Relaxed structures from a DFT study of an N vacancy near the interface of Al2SiO5 on GaN(0001)

They can include metastable forms and reference structures, such as a clean host or a free molecule. Learned potentials proposed many of the starting structures, and made any amorphous part.

A periodic cell (Al30Ga75H4N74O76Si15, net moment 1 μB), relaxed in r2SCAN:
274
Lattice="11.4785 0 0 -0.4415 11.47 0 0.5053 -0.5656 23.5528" pbc="T T T"
N 3.563 0.941 0.052
N 0.448 1.685 0.058
N 2.676 3.966 0.097
N 8.06 5.568 0.072
N 10.273 7.867 0.064
N 7.233 8.62 0.052
N 0.979 10.16 0.055
N 9.382 10.891 0.095
Ga 8.447 0.738 0.495
Ga 5.368 1.505 0.501
Ga 7.552 3.748 0.538
Ga 3.629 7.544 0.542
Ga 10.658 3.033 0.609
Ga 4.488 4.523 0.59
Ga 1.405 5.31 0.629
Ga 9.861 6.025 0.603
Ga 6.682 6.84 0.628
Ga 5.84 9.845 0.568
Ga 2.809 10.565 0.599
Ga 2.209 2.204 0.719
Ga 0.576 8.349 0.66
Ga 8.931 9.101 0.733
Ga -0.336 11.415 0.75
N 8.464 0.697 2.478
N 5.38 1.45 2.483
N 10.627 3.042 2.533
N 7.567 3.759 2.505
N 3.611 7.566 2.537
N 5.844 9.887 2.533
N 4.483 4.499 2.564
N 1.419 5.304 2.582
N 9.808 6.071 2.56
N 6.71 6.823 2.586
N 0.557 8.351 2.593
N 2.756 10.62 2.559
N 0.103 -0.035 2.68
N 2.241 2.191 2.657
N 8.948 9.129 2.652
Ga 8.878 2.486 3.149
Ga 6.709 0.193 3.17
Ga 3.627 0.927 3.201
Ga 5.815 3.234 3.163
Ga 2.725 3.991 3.217
Ga 11.124 4.8 3.192
Ga 8.035 5.537 3.174
Ga 4.935 6.288 3.176
Ga 1.879 7.07 3.234
Ga 10.27 7.835 3.234
Ga 7.158 8.605 3.21
Ga 4.08 9.342 3.181
Ga 1.004 10.134 3.244
Ga 9.361 10.926 3.247
Ga 0.435 1.798 3.327
N 6.745 0.173 5.133
N 8.914 2.461 5.107
N 5.835 3.221 5.123
N 11.145 4.77 5.138
N 8.049 5.523 5.133
N 4.944 6.263 5.136
N 4.095 9.329 5.146
N 3.659 0.898 5.155
N 2.707 3.906 5.179
N 1.88 7.039 5.181
N 10.278 7.828 5.181
N 7.185 8.598 5.163
N 1.023 10.091 5.186
N 9.448 10.93 5.196
Ga 10.738 2.929 5.64
Ga 8.511 0.688 5.791
Ga 5.412 1.445 5.779
Ga 7.601 3.738 5.76
Ga 4.494 4.474 5.775
Ga 1.435 5.244 5.792
Ga 9.816 6.033 5.773
Ga 6.713 6.796 5.764
Ga 3.652 7.549 5.799
Ga 0.568 8.32 5.832
Ga 8.961 9.118 5.801
Ga 5.848 9.859 5.791
Ga 2.784 10.591 5.827
Ga 0.224 -0.048 5.88
Ga 2.272 2.08 5.857
N 10.737 2.935 7.644
N 8.514 0.671 7.739
N 5.396 1.447 7.727
N 7.617 3.72 7.713
N 4.515 4.495 7.726
N 1.45 5.258 7.739
N 9.844 6.021 7.715
N 6.715 6.786 7.715
N 3.656 7.548 7.745
N 5.841 9.857 7.745
N 11.583 -0.124 7.841
N 2.329 2.186 7.824
N 0.583 8.341 7.785
N 8.946 9.08 7.753
N 2.766 10.595 7.794
Ga 6.734 0.185 8.342
Ga 8.969 2.46 8.336
Ga 11.165 4.724 8.322
Ga 8.062 5.521 8.302
Ga 3.664 0.897 8.428
Ga 0.539 1.677 8.402
Ga 5.837 3.233 8.361
Ga 2.768 3.993 8.398
Ga 4.956 6.265 8.398
Ga 1.901 7.039 8.393
Ga 10.289 7.807 8.366
Ga 7.168 8.567 8.36
Ga 4.088 9.308 8.433
Ga 9.359 10.85 8.435
Ga 1.014 10.112 8.493
N 8.084 5.536 10.228
N 6.726 0.215 10.264
N 8.97 2.479 10.307
N 5.827 3.25 10.308
N 11.177 4.731 10.284
N 1.908 7.037 10.327
N 10.32 7.797 10.304
N 7.156 8.555 10.302
N 3.654 0.894 10.396
N 0.512 1.679 10.365
N 2.755 3.992 10.367
N 4.95 6.244 10.357
N 4.086 9.281 10.386
N 9.319 10.839 10.417
N 0.996 10.151 10.507
Ga 7.615 3.778 10.838
Ga 9.845 6.019 10.84
Ga 5.42 1.451 10.942
Ga 2.301 2.19 10.885
Ga 6.728 6.764 10.885
Ga 5.86 9.872 10.897
Ga 8.453 0.706 10.955
Ga 10.709 2.992 10.978
Ga 4.514 4.494 11.048
Ga 1.439 5.282 10.956
Ga 0.594 8.302 10.954
Ga 8.92 8.999 11.013
Ga 11.498 -0.08 11.053
Ga 3.653 7.505 11.116
Ga 2.834 10.571 11.131
H 9.022 8.624 12.491
O 6.019 10.361 12.602
O 2.242 2.084 12.748
O 7.588 3.823 12.688
O 9.801 5.665 12.691
O 6.842 6.394 12.673
O 8.361 1.088 12.824
O 5.466 1.812 12.8
O 0.973 8.163 12.768
O 11.099 0.364 12.907
O 11.105 3.15 12.884
O 4.169 4.154 12.918
O 1.188 5.444 12.859
O 3.578 7.06 12.895
O 3.32 10.404 12.896
Al 7.122 2.26 13.406
Al 0.625 1.773 13.514
Al 11.143 4.825 13.49
Al 8.198 5.425 13.494
Al 3.875 2.235 13.603
Al 2.15 6.657 13.785
Al 9.513 0.183 13.879
O 8.145 10.094 14.004
Si 6.457 10.082 14.09
Si 0.558 8.818 14.191
Al 6.354 7.039 14.277
Si 4.277 4.764 14.449
O 1.336 10.206 14.443
Si 2.879 10.786 14.383
O 10.498 8.88 14.477
O 3.471 0.885 14.64
O 8.132 7.033 14.609
O 5.947 8.65 14.609
O 5.559 5.599 14.849
Al 8.836 8.632 14.842
O 8.755 4.478 14.873
O 7.117 2.407 15.078
O 4.088 3.248 15.137
O 2.945 5.509 15.1
O 1.163 7.541 15.091
O 6.479 -0.28 15.156
O 0.793 1.733 15.188
O 11.192 5.25 15.266
O 9.728 0.759 15.46
O 3.556 10.274 15.849
Si 9.76 4.762 16.029
Al 0.094 6.763 16.436
O 8.617 9.234 16.413
Al 5.616 -0.371 16.647
Al 1.068 0.846 16.581
Si 6.678 2.449 16.573
O 5.314 1.527 16.837
Al 3.642 2.406 16.75
O 10.098 3.378 16.864
O 0.76 10.597 16.88
Al 9.491 1.368 17.006
O 1.756 3.525 16.98
Al 2.769 5.052 16.965
O 9.692 6.121 16.955
O 6.608 3.902 17.219
O 2.696 0.993 17.302
O 1.456 6.19 17.425
O 11.154 8.164 17.397
Al 2.657 10.649 17.395
O 7.777 1.617 17.526
Al 11.703 3.258 17.718
O 4.005 3.898 17.742
O 3.886 6.625 17.688
O 6.703 6.797 17.723
Si 8.141 9.71 17.825
O 6.529 10.141 17.751
O 11.304 1.403 17.887
Si 0.388 9.437 17.971
O 9.366 -0.273 18.223
Al 8.423 6.75 18.221
O 2.022 9.069 18.193
O 4.211 10.821 18.216
Al 2.408 7.337 18.447
Si 5.314 6.914 18.517
Al 5.558 4.097 18.59
O 8.437 8.457 18.822
O 11.301 4.119 19.176
Al 5.442 10.076 19.217
O 11.239 10.203 19.212
Al 10.744 0.156 19.253
O 8.807 5.325 19.27
O 4.965 8.319 19.274
Al 7.52 1.733 19.383
O 9.143 2.557 19.461
O 5.378 5.6 19.546
O 6.178 2.821 19.632
Si 9.739 4.106 19.668
O 7.088 0.078 19.956
O 2.064 6.976 20.052
O 10.669 0.91 20.9
O 5.34 10.035 21.084
O 1.74 -0.354 21.304
O 7.635 1.97 21.341
O 1.398 2.581 21.303
O 10.098 3.832 21.295
O 2.319 4.738 21.312
O 9.379 7.314 21.299
O 8.033 9.867 21.35
O 4.587 2.615 21.415
O 6.348 7.504 21.353
O 2.915 9.053 21.379
Al 9.412 2.152 21.522
Si 6.217 2.936 21.514
O 6.68 4.478 21.496
Al 5.66 5.882 21.504
O 0.275 6.046 21.463
Si 2.411 6.368 21.497
O 4.045 6.691 21.504
Al 4.599 8.448 21.536
O 0.22 8.671 21.459
Si 6.745 10.813 21.48
Al 0.446 4.252 21.556
Al 7.923 8.149 21.702
Al 0.816 1.003 21.756
Al 3.03 3.211 21.8
Si 1.508 9.612 21.828
Si 10.864 7.335 21.859
H 4.007 0.387 22.585
H 8.527 5.018 22.605
H 9.915 10.246 22.629
N 7.164 -0.332 23.256
N 9.44 1.943 23.413
N 6.293 2.7 23.418
N 2.305 6.538 23.373
N 11.682 4.197 23.496
N 5.462 5.722 23.534
N 4.622 8.749 23.5

A periodic cell (Al30Ga75H4N74O76Si15, charge -4, net moment 1 μB), relaxed in r2SCAN:
274
Lattice="11.4785 0 0 -0.4415 11.47 0 0.5053 -0.5656 23.5528" pbc="T T T"
N 3.571 0.915 0.025
N 0.459 1.633 0.019
N 10.275 7.823 0.021
N 7.226 8.588 0.03
N 9.35 10.845 0.012
N 2.687 3.927 0.083
N 8.073 5.527 0.062
Ga 8.446 0.694 0.531
Ga 5.369 1.481 0.512
Ga 7.571 3.712 0.589
Ga 4.499 4.489 0.592
Ga 1.411 5.265 0.636
Ga 9.876 5.98 0.609
Ga 6.697 6.805 0.636
Ga 3.636 7.515 0.563
Ga 0.578 8.307 0.636
Ga 5.841 9.825 0.58
Ga 2.811 10.546 0.6
Ga 2.208 2.16 0.738
Ga 10.698 2.973 0.668
Ga 8.934 9.064 0.715
Ga -0.35 11.333 0.653
N 8.469 0.676 2.489
N 5.378 1.439 2.482
N 7.598 3.725 2.535
N 4.503 4.477 2.548
N 3.62 7.55 2.533
N 5.845 9.875 2.531
N 2.758 10.608 2.542
N -0.371 11.259 2.514
N 2.232 2.16 2.646
N 10.689 2.973 2.567
N 1.432 5.274 2.568
N 9.826 6.024 2.551
N 6.719 6.793 2.578
N 0.567 8.286 2.555
N 8.934 9.068 2.62
Ga 6.713 0.191 3.188
Ga 3.604 0.93 3.24
Ga 8.949 2.458 3.216
Ga 5.834 3.215 3.19
Ga 2.732 3.953 3.23
Ga 11.145 4.74 3.227
Ga 8.054 5.513 3.197
Ga 4.944 6.268 3.19
Ga 1.885 7.035 3.241
Ga 10.276 7.8 3.23
Ga 7.154 8.582 3.22
Ga 4.077 9.341 3.196
Ga 0.995 10.083 3.211
Ga 9.361 10.872 3.225
Ga 0.441 1.567 3.44
N 6.732 0.211 5.147
N 5.872 3.238 5.144
N 4.964 6.299 5.143
N 1.033 10.051 5.145
N 3.578 0.981 5.187
N 9.038 2.486 5.167
N 2.777 4.004 5.168
N 11.159 4.86 5.152
N 8.06 5.534 5.151
N 1.897 7.063 5.181
N 10.272 7.848 5.175
N 7.172 8.601 5.168
N 4.092 9.371 5.153
N 9.388 10.893 5.163
Ga 0.233 0.069 5.635
Ga 8.539 0.717 5.787
Ga 5.36 1.47 5.785
Ga 11.004 2.971 5.782
Ga 7.667 3.724 5.776
Ga 4.526 4.505 5.781
Ga 1.458 5.273 5.798
Ga 9.826 6.061 5.788
Ga 6.723 6.809 5.777
Ga 3.659 7.586 5.798
Ga 0.567 8.335 5.826
Ga 8.952 9.132 5.801
Ga 5.85 9.89 5.792
Ga 2.745 10.653 5.813
Ga 2.038 2.248 5.906
N 5.398 1.472 7.745
N 7.613 3.751 7.74
N 4.521 4.534 7.745
N 9.843 6.064 7.745
N 6.721 6.815 7.737
N 11.581 -0.07 7.775
N 8.513 0.701 7.755
N 10.7 3.006 7.807
N 1.453 5.297 7.767
N 3.66 7.581 7.754
N 0.58 8.367 7.792
N 8.945 9.11 7.764
N 5.841 9.884 7.758
N 2.76 10.627 7.796
N 2.349 2.228 7.926
Ga 6.74 0.214 8.342
Ga 8.067 5.548 8.315
Ga 3.659 0.931 8.43
Ga 0.536 1.708 8.397
Ga 8.956 2.489 8.371
Ga 5.835 3.26 8.359
Ga 2.773 4.027 8.418
Ga 11.166 4.775 8.368
Ga 4.96 6.3 8.401
Ga 1.903 7.078 8.396
Ga 10.289 7.849 8.376
Ga 7.174 8.601 8.363
Ga 4.078 9.349 8.427
Ga 0.986 10.171 8.45
Ga 9.39 10.893 8.409
N 6.728 0.242 10.284
N 5.825 3.281 10.323
N 11.184 4.782 10.347
N 8.085 5.569 10.258
N 1.919 7.077 10.349
N 10.324 7.835 10.332
N 7.163 8.585 10.315
N 3.659 0.918 10.426
N 0.508 1.701 10.409
N 8.951 2.505 10.362
N 2.758 4.032 10.405
N 4.953 6.279 10.377
N 4.088 9.313 10.398
N 9.32 10.871 10.435
N 0.998 10.186 10.521
Ga 7.608 3.808 10.845
Ga 5.416 1.481 10.937
Ga 2.299 2.216 10.878
Ga 9.844 6.061 10.858
Ga 6.729 6.802 10.89
Ga 5.862 9.903 10.889
Ga 8.456 0.731 10.973
Ga 10.707 3.02 10.97
Ga 4.515 4.525 11.043
Ga 1.452 5.322 10.967
Ga 0.604 8.348 10.953
Ga 8.925 9.04 11.022
Ga 11.498 -0.054 11.07
Ga 3.664 7.544 11.125
Ga 2.831 10.603 11.129
H 8.981 8.649 12.51
O 6.013 10.333 12.621
O 7.567 3.871 12.709
O 9.796 5.715 12.73
O 6.839 6.445 12.696
O 5.45 1.839 12.814
O 2.237 2.132 12.772
O 0.992 8.189 12.797
O 8.336 1.119 12.869
O 11.095 3.189 12.924
O 4.181 4.194 12.937
O 1.206 5.488 12.89
O 3.598 7.115 12.927
O 3.325 10.442 12.919
O 11.073 0.4 12.961
Al 7.099 2.301 13.4
Al 0.615 1.808 13.514
Al 11.156 4.867 13.475
Al 8.187 5.46 13.498
Al 3.866 2.279 13.603
Al 2.153 6.718 13.786
Al 9.498 0.244 13.926
O 8.137 10.144 14.044
Si 6.45 10.109 14.11
Si 0.562 8.855 14.206
Al 6.353 7.078 14.293
Si 2.875 10.832 14.391
Si 4.275 4.805 14.456
O 10.504 8.912 14.499
O 1.327 10.255 14.455
O 8.13 7.076 14.637
O 3.465 0.931 14.667
O 5.958 8.684 14.676
Al 8.836 8.674 14.845
O 8.7 4.522 14.902
O 5.552 5.644 14.878
O 7.058 2.44 15.073
O 2.947 5.553 15.113
O 1.165 7.584 15.124
O 6.45 -0.25 15.168
O 0.781 1.728 15.198
O 4.075 3.291 15.15
O 11.182 5.277 15.261
O 9.702 0.787 15.528
O 3.536 10.297 15.86
Si 9.751 4.78 16.015
Al 0.099 6.762 16.442
O 8.654 9.281 16.424
Al 1.014 0.775 16.553
Si 6.608 2.44 16.562
Al 5.593 -0.35 16.658
Al 3.554 2.413 16.729
O 5.237 1.532 16.827
O 10.114 3.371 16.792
O 1.789 3.52 16.91
O 0.742 10.539 16.877
Al 2.791 5.065 16.958
O 9.695 6.119 16.964
Al 9.445 1.452 17.063
O 6.568 3.889 17.221
O 2.636 0.969 17.302
O 1.462 6.182 17.427
O 11.148 8.126 17.449
Al 2.638 10.642 17.407
O 7.682 1.558 17.484
Al 0.249 3.224 17.63
O 3.885 6.602 17.681
O 6.718 6.768 17.716
O 3.975 3.878 17.77
Si 8.136 9.716 17.834
O 6.517 10.13 17.751
O 11.311 1.385 17.865
Si 0.374 9.411 17.999
Al 8.432 6.72 18.238
O 2.013 9.053 18.223
O 4.194 10.818 18.225
O 9.323 -0.262 18.27
Si 5.327 6.886 18.504
Al 2.414 7.317 18.468
Al 5.533 4.061 18.605
O 8.43 8.44 18.801
O 11.317 4.088 19.075
Al 10.724 0.173 19.248
O 9.178 2.506 19.196
O 8.828 5.267 19.248
O 4.963 8.3 19.218
Al 5.43 10.057 19.215
O 11.204 10.206 19.204
Al 7.542 1.714 19.362
O 5.381 5.577 19.53
O 6.199 2.798 19.621
Si 9.765 4.023 19.582
O 7.043 0.086 19.962
O 2.054 6.909 20.057
O 10.673 0.897 20.896
O 5.338 9.995 21.062
O 1.733 -0.412 21.246
O 10.118 3.706 21.2
O 7.732 2.019 21.267
O 1.426 2.538 21.26
O 2.32 4.702 21.3
O 9.366 7.324 21.255
O 6.35 7.486 21.315
O 2.936 9.019 21.292
O 8.011 9.843 21.297
O 4.617 2.642 21.386
O 11.648 5.951 21.394
O 0.251 8.589 21.393
Si 6.258 2.933 21.51
O 6.718 4.476 21.465
Al 5.684 5.862 21.526
Si 2.461 6.322 21.498
O 4.073 6.662 21.467
Si 6.732 10.794 21.474
Al 9.459 2.088 21.637
Al 0.449 4.2 21.564
Al 4.605 8.425 21.555
Al 0.847 0.963 21.737
Al 7.915 8.136 21.702
Al 3.045 3.178 21.8
Si 10.852 7.278 21.821
Si 1.525 9.551 21.776
H 9.806 10.209 22.548
H 4.02 0.362 22.558
H 8.523 4.964 22.595
N 7.162 -0.345 23.228
N 2.31 6.497 23.331
N 6.324 2.673 23.384
N 9.461 1.905 23.469
N 11.688 4.139 23.478
N 5.471 5.695 23.512
N 4.623 8.716 23.483
N 1.512 9.533 23.533

A periodic cell (Al30Ga75H4N74O76Si15, charge -3), relaxed in r2SCAN:
274
Lattice="11.4785 0 0 -0.4415 11.47 0 0.5053 -0.5656 23.5528" pbc="T T T"
N 3.582 0.903 0.017
N 0.47 1.618 0.027
N 10.28 7.808 0.03
N 7.225 8.577 0.023
N 9.348 10.832 0.009
N 2.696 3.924 0.083
N 8.081 5.517 0.069
Ga 8.448 0.687 0.525
Ga 5.375 1.475 0.509
Ga 7.58 3.704 0.592
Ga 4.511 4.483 0.585
Ga 1.418 5.258 0.637
Ga 9.884 5.965 0.615
Ga 6.7 6.794 0.629
Ga 3.639 7.508 0.554
Ga 0.583 8.296 0.638
Ga 5.842 9.813 0.57
Ga 2.814 10.537 0.594
Ga -0.349 11.313 0.636
Ga 2.225 2.153 0.72
Ga 10.719 2.946 0.703
Ga 8.932 9.045 0.704
N 8.463 0.668 2.484
N 5.379 1.436 2.484
N 7.617 3.71 2.541
N 4.517 4.475 2.544
N 3.621 7.547 2.53
N 5.843 9.869 2.524
N 2.752 10.608 2.543
N 11.092 11.231 2.499
N 2.251 2.163 2.63
N 10.736 2.914 2.63
N 1.434 5.27 2.574
N 9.839 5.995 2.562
N 6.724 6.781 2.574
N 0.567 8.281 2.56
N 8.929 9.04 2.609
Ga 6.706 0.184 3.184
Ga 3.608 0.93 3.236
Ga 8.958 2.44 3.226
Ga 5.843 3.211 3.188
Ga 2.748 3.963 3.211
Ga 11.159 4.716 3.242
Ga 8.057 5.504 3.199
Ga 4.948 6.268 3.185
Ga 1.888 7.035 3.238
Ga 10.277 7.782 3.226
Ga 7.146 8.57 3.212
Ga 4.073 9.339 3.188
Ga 0.991 10.075 3.208
Ga 9.333 10.845 3.195
Ga 0.505 1.493 3.401
N 6.699 0.22 5.142
N 5.874 3.242 5.142
N 4.963 6.318 5.138
N 4.067 9.39 5.147
N 9.309 10.862 5.131
N 3.53 1.014 5.193
N 9.057 2.474 5.177
N 2.796 4.071 5.15
N 11.168 4.805 5.172
N 8.062 5.53 5.153
N 1.881 7.098 5.179
N 10.27 7.833 5.17
N 7.149 8.598 5.16
N 0.983 10.117 5.153
Ga 11.563 0.066 5.579
Ga 8.504 0.715 5.786
Ga 5.337 1.484 5.789
Ga 7.673 3.722 5.778
Ga 4.546 4.531 5.782
Ga 1.455 5.31 5.802
Ga 9.834 6.041 5.789
Ga 6.722 6.809 5.778
Ga 3.652 7.6 5.796
Ga 0.551 8.369 5.824
Ga 8.926 9.103 5.792
Ga 5.833 9.893 5.789
Ga 2.723 10.67 5.812
Ga 2.087 2.368 5.869
Ga 10.988 2.947 5.884
N 11.583 -0.03 7.701
N 8.504 0.713 7.748
N 5.39 1.484 7.743
N 7.611 3.758 7.739
N 4.519 4.545 7.743
N 9.841 6.073 7.741
N 6.719 6.823 7.736
N 1.45 5.313 7.766
N 3.656 7.593 7.75
N 0.572 8.386 7.785
N 8.943 9.122 7.753
N 5.834 9.893 7.752
N 2.753 10.643 7.788
N 2.338 2.243 7.875
N 10.692 3.03 7.853
Ga 6.731 0.221 8.344
Ga 8.065 5.557 8.317
Ga 3.648 0.948 8.421
Ga 0.535 1.726 8.405
Ga 8.942 2.496 8.386
Ga 5.832 3.272 8.362
Ga 2.769 4.042 8.416
Ga 11.165 4.803 8.39
Ga 4.957 6.313 8.405
Ga 1.9 7.097 8.396
Ga 10.283 7.86 8.371
Ga 7.17 8.612 8.362
Ga 4.072 9.362 8.425
Ga 0.974 10.193 8.43
Ga 9.391 10.911 8.383
N 6.723 0.251 10.283
N 5.822 3.292 10.322
N 8.083 5.577 10.257
N 1.914 7.091 10.344
N 10.319 7.844 10.322
N 7.159 8.598 10.311
N 3.651 0.935 10.411
N 0.51 1.712 10.401
N 8.947 2.515 10.367
N 2.753 4.041 10.397
N 11.182 4.797 10.357
N 4.949 6.292 10.377
N 4.082 9.328 10.392
N 9.325 10.889 10.403
N 0.989 10.202 10.5
Ga 5.411 1.492 10.936
Ga 2.297 2.229 10.888
Ga 7.604 3.82 10.854
Ga 9.838 6.076 10.867
Ga 6.727 6.813 10.892
Ga 0.598 8.362 10.947
Ga 5.857 9.912 10.893
Ga 8.454 0.737 10.97
Ga 10.705 3.032 10.973
Ga 4.513 4.537 11.046
Ga 1.452 5.337 10.972
Ga 8.925 9.058 11.006
Ga 11.494 -0.043 11.067
Ga 3.657 7.558 11.125
Ga 2.822 10.618 11.119
H 9.005 8.701 12.498
O 6.012 10.334 12.623
O 7.564 3.872 12.713
O 9.794 5.72 12.731
O 6.84 6.451 12.694
O 5.449 1.843 12.81
O 2.236 2.134 12.773
O 0.977 8.204 12.785
O 11.071 0.403 12.949
O 8.336 1.115 12.864
O 11.098 3.194 12.918
O 4.176 4.199 12.933
O 1.206 5.494 12.889
O 3.592 7.126 12.922
O 3.314 10.466 12.906
Al 7.101 2.299 13.403
Al 0.612 1.81 13.517
Al 11.155 4.872 13.477
Al 8.185 5.464 13.505
Al 3.867 2.278 13.606
Al 2.16 6.714 13.795
Al 9.496 0.237 13.924
O 8.135 10.137 14.049
Si 6.449 10.107 14.114
Si 0.557 8.858 14.202
Al 6.353 7.08 14.294
Si 2.871 10.836 14.387
Si 4.281 4.803 14.457
O 10.501 8.91 14.506
O 1.324 10.257 14.451
O 8.128 7.077 14.637
O 3.462 0.935 14.671
O 5.95 8.683 14.677
O 8.707 4.518 14.901
O 5.56 5.64 14.872
Al 8.835 8.673 14.86
O 7.065 2.434 15.075
O 4.083 3.29 15.149
O 2.954 5.553 15.112
O 1.165 7.585 15.116
O 6.452 -0.252 15.171
O 0.778 1.727 15.199
O 11.184 5.277 15.263
O 9.708 0.782 15.524
O 3.535 10.296 15.854
Si 9.753 4.777 16.018
Al 0.102 6.762 16.441
O 8.652 9.275 16.438
Al 1.015 0.772 16.552
Si 6.616 2.435 16.565
Al 5.592 -0.354 16.659
Al 3.559 2.408 16.73
O 5.243 1.528 16.831
O 10.117 3.369 16.797
O 1.794 3.517 16.91
O 0.741 10.535 16.876
Al 2.796 5.06 16.962
O 9.693 6.116 16.967
Al 9.453 1.451 17.057
O 6.574 3.884 17.224
O 2.638 0.965 17.302
O 1.465 6.18 17.422
Al 2.637 10.637 17.403
O 7.694 1.559 17.489
O 11.148 8.123 17.451
Al 0.254 3.223 17.633
O 3.888 6.595 17.688
O 6.719 6.763 17.73
O 3.981 3.872 17.773
Si 8.136 9.711 17.849
O 6.517 10.124 17.763
O 11.312 1.382 17.866
Si 0.374 9.408 17.999
Al 8.435 6.715 18.245
O 2.013 9.05 18.223
O 4.193 10.81 18.224
O 9.323 -0.267 18.281
Si 5.326 6.878 18.515
Al 2.413 7.314 18.467
Al 5.539 4.053 18.608
O 8.43 8.434 18.817
O 11.326 4.081 19.083
Al 10.728 0.172 19.25
O 9.189 2.503 19.214
O 4.956 8.291 19.236
Al 5.424 10.05 19.216
O 11.211 10.206 19.208
O 8.837 5.264 19.258
Al 7.556 1.708 19.366
O 5.38 5.566 19.54
O 6.215 2.796 19.632
Si 9.775 4.02 19.591
O 7.049 0.087 19.974
O 2.054 6.901 20.057
O 10.678 0.891 20.906
O 5.341 9.991 21.067
O 10.131 3.706 21.213
O 1.737 -0.421 21.256
O 7.746 2.012 21.283
O 1.435 2.527 21.273
O 2.324 4.69 21.305
O 9.373 7.303 21.264
O 6.35 7.476 21.313
O 2.938 9.01 21.292
O 8.018 9.834 21.303
O 4.63 2.635 21.395
O 11.673 5.941 21.419
O 0.251 8.578 21.4
Si 6.273 2.928 21.508
O 6.73 4.472 21.477
Al 5.684 5.851 21.518
Si 2.455 6.312 21.497
O 4.069 6.651 21.475
Al 4.608 8.412 21.54
Si 6.737 10.784 21.474
Al 9.472 2.088 21.646
Al 0.458 4.183 21.576
Al 0.851 0.954 21.741
Al 7.918 8.123 21.69
Al 3.057 3.172 21.798
Si 10.859 7.265 21.828
Si 1.528 9.539 21.774
H 4.035 0.345 22.549
H 9.796 10.195 22.545
H 8.534 4.954 22.602
N 7.168 -0.353 23.231
N 2.313 6.486 23.339
N 6.335 2.664 23.39
N 9.481 1.9 23.487
N 11.692 4.114 23.503
N 5.475 5.688 23.512
N 4.624 8.709 23.479
N 1.516 9.52 23.533
